Calculated properties

With LAK with a full core hole on r2SCAN geometries, we obtain for an O atom (neighbours Ga at 1.86 Å (which has 4 O), Ga at 1.90 Å (4 O), Ga at 2.00 Å (5 O)) in amorphous InGaZnO₄ (defect-free, melt-quenched sample 4, broadened by 1 eV, energy scale aligned to the experimental peak of ZnO) (remark: not checked against measurements; a learned potential made the glass) a peak cross-section of the O K-edge absorption (1st of 2 peaks) of 1.17 Mb and a peak cross-section of the O K-edge absorption (2nd of 2 peaks) of 0.83 Mb.